{"formula": "ordered HfS1.2Se0.8", "sg": "C2/m", "case": "two-dimensional (2D) nanosheet, 1L nanosheet", "xc": "rVV10", "remark": "doubtful", "CBM effective mass [m_e]": 0.49}
{"formula": "TeSe2", "sg": "R-3m", "case": "two-dimensional (2D) nanosheet, 2-layer stack", "xc": "rVV10", "remark": "doubtful: the gap is so narrow that the bands may be inverted", "CBM effective mass [m_e]": 0.09}